Calculated properties

compound & symmetry & system & functional & remark & result \\
\hline
indium oxide & P-3m1, No. 164 & - & GGA-PBEsol & - & lowest optical phonon at the zone centre (negative if imaginary) 101.1 cm⁻¹ \\
MnFePd3Ni3 & P-4m2 & +2% biaxial strain in the (001) plane & r²SCAN & - & density of states within about 0.2 eV of the Fermi level 0.482 states/eV per atom; spin polarisation near the Fermi level -46.07 %; largest spin moment on one atom 3.980 μB \\
NiZnTe2 & R3m, No. 160 & - & GGA-PBEsol & - & formation energy -0.15 eV per atom \\
GeSiN2O & Cm, No. 8 & - & GGA-PBEsol & - & hole mass (harmonic mean over directions) 1.754 m_e \\
MnZnTe2 & R-3m, No. 166 & +0.8% uniaxial strain along [0001] & GGA-PBEsol & - & density of states within about 0.2 eV of the Fermi level 0.510 states/eV per atom; mean Fermi velocity 4.890 10⁵ m/s; spin polarisation near the Fermi level -3.43 %; largest spin moment on one atom 3.585 μB; energy relative to the unstrained cell 0.318 meV/atom; uniaxial stress, positive in tension 0.542 GPa \\
SnSi3Ge4 & R3m, No. 160 & -3.6% biaxial strain in the (10-10) plane & DFT-LDA & - & volume 21.4 Å³ per atom \\
Li3Ni3TeO8 & R-3m & - & GGA-PBE & - & magnetic moment 0.33 μB per atom \\
SrCaHf2O6 & P4mm, No. 99 & - & MACE-MPA-0+D3(BJ) (machine-learned potential) & without LO-TO splitting & highest zone-center phonon 812 cm⁻¹ \\
SiSn & F-43m & - & GFN1-xTB (tight binding) & - & volume 27.4 Å³ per atom \\
L12 FeCu3 & - & - & MACE-MPA-0 (machine-learned potential) & not the ground state; without LO-TO splitting & highest zone-center phonon 226 cm⁻¹ \\
MgNi3O4 & R-3m, No. 166 & at 1.5 GPa & GGA-PBEsol & - & magnetic moment 0.00 μB per atom \\
W3MoSe4Te4 & Pmm2, No. 25 & -1% uniaxial strain along [001] & rev-vdW-DF2 & - & electron effective mass 0.58 electron masses \\
Pd2CoNiSn2Si2 & Pm, No. 6 & - & LAK & doubtful: it includes the strain energy of another functional's geometry & formation energy 0.00 eV per atom \\
ThGa2 & I41/amd & -0.8% biaxial strain in the (001) plane & r²SCAN & - & strain normal to the (001) plane 0.629 % \\
Si2GeSn & Cm, No. 8 & +0.5% uniaxial strain along [100] & GFN1-xTB (tight binding) & - & volume 24.6 Å³ per atom \\
calcite-type gallium borate & - & - & mBJ & - & electron effective mass 0.55 electron masses \\